Task: estimate the DFT (PBE) result for MoNbSi8Ti2Zr4 (Cm, No. 8) (under uniaxial strain of -2.4% in the [010] direction).
Answer: average DOS within approximately ±0.4 eV of the Fermi level 0.488 states/eV per atom, total energy per atom referenced to zero strain 5.578 meV atom⁻¹ and uniaxial normal stress (compression negative) -4.479 GPa